Computed values

Within a mean-field microkinetic model on rev-vdW-DF2 (worse than guessing on published processes), the Ru(dmpd)2/purge/HCOOH/purge cycle for thermal ALD of Ru on Ru(10-11) (doses: 10 Pa for 2 s then 100 Pa for 10 s, with 5 s purges, dmpd: 2,4-dimethylpentadienyl) (remark: this model missed its lab check; the model has no sink for the precursor's carbon, so any that stays limits growth; no growth of Ru, with solid C favoured; that may be false, as this functional puts deposition too far uphill) is found to have a net per-cycle Ru growth at 100 °C of 0.00 atoms/nm² and a net per-cycle Ru growth at 200 °C of 0.046 atoms/nm².